Simulation summary

Task: estimate the r²SCAN+rVV10 result for the reaction MoCl5 → MoCl4* + Cl* at a full inhibitor layer of acetylacetone (enol) (bound by Hacac + OH* → C5H7O2* + H2O; 3.3 per nm²) on amorphous HfO2 with 6.7 OH per nm² (1.19 nm² cell) (remark: not checked against measurements; one patch of a glass that a learned potential made; the top may be a constrained point on the way into the layer; the top of the way in, as none of the reaction's own was located).
Answer: saddle-point energy relative to the isolated reactants 1.12 eV and ΔETS, inhibited minus uninhibited surface, each at its best site 3.70 eV

Task: estimate the rev-vdW-DF2//r²SCAN+rVV10 result for the reaction O-[C3H9Si]* + Ru(EtCp)2 → O-Ru(EtCp)* + [C3H9Si]EtCp (Ru(EtCp)2 = bis(ethylcyclopentadienyl)ruthenium) at a full inhibitor layer of (dimethylamino)trimethylsilane (bound by SiMe3(NMe2) + H* → SiC3H9* + C2H7N; 2.5 per nm²), less one molecule per cell, on amorphous Si2N2O functionalized with NH2 at 1.7/nm², OH at 3.4/nm² and NH at 3.4/nm² (surface cell area 1.18 nm²) (remark: not checked against measurements; a higher saddle may lie on the way; from a constrained structure, not a true saddle; its edge-sharing tetrahedra may be unusually reactive; one patch of a glass that a learned potential made; the slab has a lower form).
Answer: saddle-point energy relative to the isolated reactants 3.36 eV and activation barrier from the adsorbed state 4.00 eV

Q: What does ωB97M-V//r²SCAN+rVV10 give for the reaction [C8H17O3P]H* + MoO2Cl2 → [C8H17O3P]MoO2Cl* + HCl at a full inhibitor layer of octylphosphonic acid (bound by OctPO3H2 + NH2* → PC8H18O3* + NH3; 4.3 per nm²), less one molecule per cell, on amorphous Si3N4 film surface with NH2 and NH site densities of 4.3 and 4.3 nm⁻², respectively (surface cell area 1.16 nm²) (remark: not checked against measurements; an unconfirmed saddle; its edge-sharing tetrahedra may be unusually reactive; one patch of a glass that a learned potential made; the reference layer relaxed to a lower form; the slab has a lower form)?
A: The saddle-point energy relative to the isolated reactants is -0.10 eV and the activation barrier from the adsorbed state is 0.49 eV.

Q: What does r²SCAN+rVV10 give for the reaction [C5H7O2]* + CoCp(CO)2 → [C5H7O2]Co(C5H5)(CO)* + CO (CoCp(CO)2 = dicarbonyl(cyclopentadienyl)cobalt) at a full inhibitor layer of acetylacetone (enol) (bound by Hacac → C5H7O2* + ½ H2; 2.7 per nm²), less one molecule per cell, on pristine Co(0001) (surface cell area 1.47 nm²) (remark: not checked against measurements; from a constrained structure, not a true saddle)?
A: The saddle-point energy relative to the isolated reactants is -1.35 eV and the activation barrier from the adsorbed state is 0.93 eV.

Task: estimate the rev-vdW-DF2//r²SCAN+rVV10 result for the reaction W(CO)6 → W(CO)5* + CO* at a full inhibitor layer of aniline (bound by aniline → C6H6N* + ½ H2; 4.5 per nm²) on bare TiN(100) surface (surface cell area 1.78 nm²) (remark: not checked against measurements; an unconfirmed saddle).
Answer: saddle-point energy relative to the isolated reactants 2.18 eV and ΔETS, inhibited minus uninhibited surface, each at its best site 2.79 eV

Task: estimate the optB88-vdW//r²SCAN+rVV10 result for the reaction MoO2Cl2 → MoO2Cl* + Cl* at a full inhibitor layer of (dimethylamino)trimethylsilane (bound by SiMe3(NMe2) → SiC5H14N* + ½ H2; 2.2 per nm²), less one molecule per cell, on pristine Ru(10-10) (surface cell area 0.92 nm²) (remark: not checked against measurements; its electronic state is in doubt; r2SCAN+rVV10's magnetism here may be an artefact).
Answer: saddle-point energy relative to the isolated reactants -3.76 eV and E(adsorbed products) − E(separated reactants) -4.16 eV

Q: What does r²SCAN+rVV10 give for the reaction [C2H4S2]H* + Ru(EtCp)2 → [C2H4S2]Ru(EtCp)* + EtCpH (Ru(EtCp)2 = bis(ethylcyclopentadienyl)ruthenium) at a full inhibitor layer of 1,2-ethanedithiol (bound by ethanedithiol → C2H5S2* + ½ H2; 6.1 per nm²) on pristine Cu(111) (surface cell area 1.48 nm²) (remark: not checked against measurements)?
A: The saddle-point energy relative to the isolated reactants is 1.04 eV, the activation barrier from the adsorbed state is 1.78 eV, the E(adsorbed products) − E(separated reactants) is -0.20 eV and the ΔE_rxn (separated reactants → separated products) is 1.27 eV.

Q: What does rev-vdW-DF2//r²SCAN+rVV10 give for the reaction O-H* + TiI4 → O-TiI3* + HI at a full inhibitor layer of (dimethylamino)trimethylsilane (bound by SiMe3(NMe2) + H* → SiC3H9* + C2H7N; 2.8 per nm²) on amorphous SiO2 with 4.1 OH per nm² (1.45 nm² cell) (remark: not checked against measurements; one patch of a glass that a learned potential made; the slab has a lower form)?
A: The saddle-point energy relative to the isolated reactants is 2.16 eV, the activation barrier from the adsorbed state is 2.58 eV, the ΔETS, inhibited minus uninhibited surface, each at its best site is 2.45 eV, the E(adsorbed products) − E(separated reactants) is 1.70 eV and the ΔE_rxn (separated reactants → separated products) is 1.59 eV.

Q: What does optB88-vdW//r²SCAN+rVV10 give for the reaction [C4H9O3P]H* + MoO2Cl2 → [C4H9O3P]MoO2Cl* + HCl at a full inhibitor layer of butylphosphonic acid (bound by BuPO3H2 → PC4H10O3* + ½ H2; 4.8 per nm²) on pristine Pt(111) (surface cell area 1.67 nm²) (remark: not checked against measurements)?
A: The saddle-point energy relative to the isolated reactants is 0.14 eV and the activation barrier from the adsorbed state is 0.88 eV.

Task: estimate the optB88-vdW//r²SCAN+rVV10 result for the reaction Mo(MeCp)(CO)2(NO) → O* + C8H7MoNO2* (Mo(MeCp)(CO)2(NO) = dicarbonyl(methylcyclopentadienyl)(nitrosyl)molybdenum) at a full inhibitor layer of aniline (bound by aniline → C6H6N* + ½ H2; 2.6 per nm²), less one molecule per cell, on pristine Mo(110) (surface cell area 1.54 nm²) (remark: not checked against measurements).
Answer: saddle-point energy relative to the isolated reactants -5.59 eV, activation barrier from the adsorbed state 0.01 eV, ΔETS, inhibited minus uninhibited surface, each at its best site 0.39 eV and E(adsorbed products) − E(separated reactants) -8.95 eV

Task: estimate the rev-vdW-DF2//r²SCAN+rVV10 result for the reaction O-H* + Ru(EtCp)2 → O-Ru(EtCp)* + EtCpH (Ru(EtCp)2 = bis(ethylcyclopentadienyl)ruthenium) at a full inhibitor layer of (dimethylamino)trimethylsilane (bound by SiMe3(NMe2) + H* → SiC3H9* + C2H7N; 3.3 per nm²), less one molecule per cell, on Si0.5Ge0.5(100) with Si–Ge dimers each carrying OH on the Si and H on the Ge, the OH alternating sides along the row (surface cell area 1.22 nm²) (remark: not checked against measurements; one random arrangement of the alloy).
Answer: saddle-point energy relative to the isolated reactants 1.41 eV, activation barrier from the adsorbed state 2.26 eV, ΔETS, inhibited minus uninhibited surface, each at its best site 0.37 eV, E(adsorbed products) − E(separated reactants) 1.27 eV and ΔE_rxn (separated reactants → separated products) 1.89 eV

Q: What does optB88-vdW//r²SCAN+rVV10 give for the reaction Hf(OiPr)4 → C12H27HfO4* + H* (by C-H scission; Hf(OiPr)4 = tetraisopropoxohafnium) at a full inhibitor layer of butanethiol (bound by BuSH → C4H9S* + ½ H2; 6.1 per nm²), less one molecule per cell, on pristine W(110) (surface cell area 1.48 nm²) (remark: not checked against measurements; the reference layer relaxed to a lower form)?
A: The saddle-point energy relative to the isolated reactants is 0.50 eV, the activation barrier from the adsorbed state is 1.55 eV, the ΔETS, inhibited minus uninhibited surface, each at its best site is 3.36 eV and the E(adsorbed products) − E(separated reactants) is 0.04 eV.

Q: What does optB88-vdW//r²SCAN+rVV10 give for the reaction CoCp2 → C10H9Co* + H* (by C-H scission, and then H2O leaves to the gas, taking the surface's OH with it; CoCp2 = bis(cyclopentadienyl)cobalt) on disordered RuO2/Ru(0001) with 3.8 OH nm⁻², a stand-in for ruthenium's native oxide (surface cell area 1.57 nm²) (remark: r2SCAN+rVV10 missed its lab check on barriers; its electronic state is in doubt; one patch of a glass that a learned potential made)?
A: The saddle-point energy relative to the isolated reactants is -0.91 eV.

Q: What does optB88-vdW//r²SCAN+rVV10 give for the reaction Ru(acac)2(CO)2 → Ru(acac)2(CO)* + CO (Ru(acac)2(CO)2 = bis(acetylacetonato)dicarbonylruthenium) on a-TiO2 with an OH site density of 4.1 sites/nm² (surface cell area 1.46 nm²) (remark: r2SCAN+rVV10 missed its lab check on barriers; one patch of a glass that a learned potential made)?
A: The saddle-point energy relative to the isolated reactants is 0.10 eV and the highest barrier measured from an on-path minimum is 1.77 eV.

Task: estimate the ωB97M-V//r²SCAN+rVV10 result for the reaction O-H* + Hf(NMe2)4 → O-Hf(NMe2)3* + HNMe2 (Hf(NMe2)4 = tetrakis(dimethylamido)hafnium) at a full inhibitor layer of butanethiol (bound by BuSH + OH* → C4H9S* + H2O; 5.8 per nm²) on OH-terminated hexagonal La2O3(0001) at a coverage of 10.0 OH nm⁻² (surface cell area 1.20 nm²) (remark: not checked against measurements; from a constrained structure, not a true saddle; the slab has a lower form; the surface has many forms, and lower ones may exist).
Answer: saddle-point energy relative to the isolated reactants 10.09 eV, activation barrier from the adsorbed state 10.79 eV and ΔETS, inhibited minus uninhibited surface, each at its best site 11.75 eV

Q: What does r²SCAN+rVV10 give for the reaction O-H* + RuCp2 → O-Ru(C5H5)* + CpH (RuCp2 = bis(cyclopentadienyl)ruthenium) on Mo native oxide, modeled as a-MoO3 with 4.1 OH/nm² (surface cell area 1.46 nm²) (remark: this method missed its lab check on barriers; from a constrained structure, not a true saddle; its electronic state is in doubt; one patch of a glass that a learned potential made)?
A: The saddle-point energy relative to the isolated reactants is 1.07 eV.